CuF₆MoTl₂ in Fm3̄m; HSE06 hybrid DFT; energy of formation: -1.99 eV/atom
Se₂Th in Pnma; HSEsol; energy of formation: -2.01 eV/atom
LaO(OH) in Pmn21; r2SCAN+D4; energy of formation: -2.79 eV/atom
AgORb₃ in Pm3̄m; HSE06 hybrid DFT; energy of formation: -0.48 eV/atom
ZnRh2Te4 in C2/m, no spin; r2SCAN meta-GGA; energy of formation: -0.40 eV/atom
Cd₄OTi₂ in P3̄m1; r2SCAN meta-GGA; energy of formation: -0.80 eV/atom
CaZn2F6 in P63/mcm; r2SCAN meta-GGA; energy of formation: -3.11 eV/atom
AsIr in F4̄3m; r2SCAN+rVV10; energy of formation: 0.02 eV/atom
Al₃CdLa₂ in Pmm2; r2SCAN meta-GGA; energy of formation: -0.48 eV/atom
Cs₂IrO₆Pt in P3̄m1; r2SCAN meta-GGA; energy of formation: -1.08 eV/atom
GeS₄Zn₂ in I4̄; r2SCAN meta-GGA; energy of formation: -0.71 eV/atom
CaCu₂O₃ in Pmmn; DFT (PBE); energy of formation: -1.35 eV/atom
SrRu2As2 in I4/mmm; HSEsol; energy of formation: -0.84 eV/atom
Cs₅HoTe₄ in P4̄m2; DFT (PBE); energy of formation: -1.12 eV/atom
Co₉Ga₃Ge₂Nb₅ in R3m; r2SCAN meta-GGA; energy of formation: -0.33 eV/atom
Hf₃Nb₂Os₄Pd in P4/mmm; r2SCAN meta-GGA; energy of formation: -0.51 eV/atom
Ag₂O₆RuSb in C2; r2SCAN meta-GGA; energy of formation: -0.96 eV/atom
Fe₅Li₃O₈ in P1; r2SCAN meta-GGA; energy of formation: -1.76 eV/atom
AgS₂Y in I4₁md; r2SCANh; energy of formation: -1.59 eV/atom
NdHo3S6 in P21/m; r2SCAN meta-GGA; energy of formation: -2.42 eV/atom
CaMgN₂Zn in P3m1; HSE06 hybrid DFT; energy of formation: -0.63 eV/atom
I₂IrLa₂ in P3̄m1; vdW-DF-cx; energy of formation: -1.15 eV/atom
Mn₄Ni₃Pt in I4/mmm; r2SCAN meta-GGA; energy of formation: -0.39 eV/atom
Co₄NiPt in P2₁/m; r2SCAN meta-GGA; energy of formation: -0.06 eV/atom